First-principles data

We ran r2SCAN on tetragonal Th3AgAsO5 (P4/nmm) (temperature: 300) and found that its lattice thermal conductivity in its best direction at 300 K by the Boltzmann equation in r2SCAN is 6.42 W/(m K), its mean lattice thermal conductivity with one isotope of each element at 300 K by the Boltzmann equation in r2SCAN is 4.98 W/(m K), its share of the heat-carrying phonons' scattering that is by four-phonon collisions at 300 K by the Boltzmann equation in r2SCAN is 7 % and its free path beyond which half of the heat is carried at 300 K by the Boltzmann equation in r2SCAN is 9.0 nm. We ran r2SCAN+U on monoclinic CrLi2O3 (C2/m) and found that its volume is 8.4 Å³ per atom. When monoclinic Au4Sr5 (P21/c) is calculated with r2SCAN, from the optical spectrum, the plasma energy of the free electrons is 2.52 eV. We ran HSE06 on chalcopyrite silver gallium sulfide (I-42d) and found that its magnetic moment is 0.00 μB per atom. We ran r2SCAN on orthorhombic Ga2ScN3 (Cmc21) and found that its electron effective mass is 0.59 electron masses. We ran r2SCAN+U on rhombohedral RhCoAc2O6 (R-3) and found that its volume is 12.8 Å³ per atom. We ran a learned potential, harmonic, on a structure that the potential relaxed and DFT didn't on monoclinic LiNaN2O6 (P2/c) (element: Li) and found that its lowest optical phonon at Γ (negative if imaginary) by a learned potential is -40 cm⁻¹, its highest phonon at Γ without the LO shift by a learned potential is 1490 cm⁻¹, its lowest phonon among the waves that double the cell (negative if imaginary) by a learned potential is -37 cm⁻¹, its most imaginary phonon (negative, or 0 if there is none) by a learned potential is -40 cm⁻¹ and its top of the phonon spectrum by a learned potential is 1540 cm⁻¹. When monoclinic LiPSe2 (Cc) is calculated with HSE06, the computed least direct gap is 1.67 eV.